First-principles data

At the r²SCAN level, vacancy-mediated migration of titanium in V2AlC (P63/mmc, no. 194) (substitutional on the Al site, paired with V_Al) shows a magnetic moment of Ti (at the transition state) of 0.51 μB, a relaxation volume (at the transition state) of 1.9 Å³, a shortest Ti-V distance (at the transition state) of 2.46 Å and a shortest Ti-Al distance (at the transition state) of 2.56 Å.